DFT results

Compound; Space group; System; Method; Remark; Calculated band gap Eg [eV]
tetragonal HfZr₄Zn; P4/mmm; (101)-oriented surface, 12.2-Å-thick slab; HSE06 hybrid DFT; -; 0.00
PuBi; Fm-3m; (110) surface, 13.4 Å film; DFT (PBEsol); not the ground state; 0.00
tetragonal Cs₂PdH₂; I4/mmm; -; HSE06 hybrid DFT; -; 2.01
monoclinic ScHf₂Zr₃N₆; C2/m; -; r2SCAN meta-GGA; -; 0.00